SevenNet-l3i5 (machine-learned potential) predicts that CoNi3Ge2Si2 (Pm) has a formation energy from the elements of -0.40 eV/atom.